| formula | method | electrons per atom (filled shells, Ge 4s) | band centre from the Fermi level (filled shells, Ge 4s) [eV] | electrons per atom (filled shells, Ge 4p) | band centre from the Fermi level (filled shells, Ge 4p) [eV] |
|---|---|---|---|---|---|
| filled skutterudite Pt4EuGe12 | DFT (r2SCAN) | 1.5 | -8.23 | 2.6 | -3.23 |